First-principles data

When LaY5Al4 in P4/mmm is calculated with r2SCAN, the colour CIELAB (L*) is 82, the colour CIELAB (a*) is -1, the colour CIELAB (b*) is 2 and the colour CIELAB (C*) is 2.
When Rb3Sr3IO8 in R-3m is calculated with HSE06, the theoretical least direct gap is 1.79 eV, the theoretical band gap with spin-orbit coupling is 1.79 eV and the theoretical least direct gap with spin-orbit coupling is 1.79 eV.